Calculated properties

We ran DFT (PBE) on a (100)-oriented surface of TaMo in Cmmm (9.6 Å slab) and found that its workfunction is 3.89 eV.
We ran AM05 on Y4Sc8In4CN15 in Fmm2 and found that its theoretical widest band gap in the vicinity of the Fermi level is 0.332 eV and its theoretical E_gap (HOMO-LUMO) is 0.000 eV.
When a (010)-oriented surface of ordered Ga0.2Al0.8As in Cm (4.0 Å slab) is calculated with DFT (r2SCAN), the IP is 5.85 eV.
When a (110)-oriented surface of HfCu in Pm-3m (9.0 Å slab) is calculated with DFT (PBE), the D(E) averaged from about 0.2 eV below to about 0.2 eV above EF is 1.174 states/eV per atom.
When a (100)-oriented surface of Cr3Fe4 in C2/m (12.4 Å slab) is calculated with DFT (PBEsol) (remark: doubtful), the workfunction is 3.81 eV.
We ran DFT (LDA) on SnCSi22 in P1 (remark: doubtful: it relaxed to a cell whose proportions differ from the given one's by over 8%) and found that its me* is 0.28 m_0.
When a (010)-oriented surface of Ta2NbC3 in Immm (8.9 Å slab) is calculated with DFT (PBEsol), the average nearest-neighbor distance ⟨dNN⟩ is 2.125 angstrom, the slab thickness between the outermost nuclei is 6.765 angstrom and the shortest interatomic distance is 2.035 angstrom.
We ran DFT (PBEsol) on a neutral aluminum antisite on the copper site (Al_Cu) (next to 7 Al and 4 Cu) in AgCu4Al5 in Cm (periodic cell with 30 atoms) and found that its mean outward displacement of first-shell atoms from the defect site is 0.058 angstrom and its maximum host-atom displacement is 0.191 angstrom.
When GaSb in P3m1 is calculated with DFT (PBE), the lattice parameter a is 4.380 angstrom and the unit cell dimension c is 7.221 angstrom.
When a (0001)-oriented surface of alpha-quartz germania (9.6 Å slab) is calculated with hybrid DFT (HSE06), the electron affinity (EA) is 4.48 eV.
We ran DFT (r2SCAN) on selenium incorporated on the bismuth sublattice (Se_Bi) in CaCdBiF in P4/nmm (1 in every 8 substituted) and found that its lattice parameter a is 4.272 angstrom, its unit cell dimension c is 10.08 angstrom, its mean dopant-site bond length (CN = 4) is 3.003 angstrom and its ΔV_atom/V_atom is 1.045 %.
We ran DFT (r2SCAN) on a neutral titanium vacancy (V_Ti) in Hf3Ti2Ga3 in P6_3/mcm (periodic cell with 32 atoms) and found that its D(E) averaged from about 0.4 eV below to about 0.4 eV above EF is 0.816 states/eV per atom.